DFT results

Q: What does GGA-PBE give for YAuO2 in P63/mmc?
A: The formation energy from the elements is -2.25 eV/atom.